Computed values

| compound | symmetry | system | measured | functional | computed band gap [eV] |
|---|---|---|---|---|---|
| Nb2PtAu | P4/mmm | on the lattice of Nb2PtNi | - | HSE06 | 0.00 |
| PbSnSe2 | P4/mmm | +1.6% biaxial strain in the (001) plane | - | r2SCAN | 0.00 |
| HfSnSe<sub>4</sub> | P-3m1 | 1 + 1 superlattice | - | LDA | 0.28 |
| ordered Cs<sub>0.5</sub>K<sub>0.5</sub>Br | Fm-3m | on the lattice of RbKBr2 | - | mTASK | 8.30 |
| HfIrCu | Cmcm | - | - | HSEsol+SOC | 0.00 |
| Sr<sub>2</sub>BiNbO<sub>6</sub> | C2/m | on the lattice of Ba2BiNbO6 | - | DD-RSH-CAM | 3.82 |
| AuAgCl6 | R-3 | - | - | N12 | 0.51 |
| ScNaSe<sub>2</sub> | R3m | on the lattice of ScAgSe2 | - | PBEsol | 1.46 |
| V<sub>2</sub>AuC | R3m | - | - | HSE06 | 0.00 |
| B2 NiMn | Pm-3m | +4.5% uniaxial strain along [111], other dimensions held | unstrained NiMn (L1_0, P4/mmm): band gap 0 eV (a metal, no gap) | PBEsol | 0.00 |
| TaWTi<sub>2</sub>C<sub>4</sub> | Pmm2 | - | - | LAK | 0.00 |
| Ag2P2O7 | C2/m | - | - | HSE06 | 0.53 |